Computed values

* HfO2 (Pca21), Ti on Hf's site next to Y on Hf's site, charge 0, spin 1/2, about C1 symmetry: PBEsol on HSE06 geometries (remark: a lower, rearranged state exists; the electron may be partly the host's own) summed spin population Σρ(Hf) -0.02 electrons, summed spin population Σρ(O) 1.04 electrons, summed spin population Σρ(Ti) -0.02 electrons, summed spin population Σρ(Y) 0.00 electrons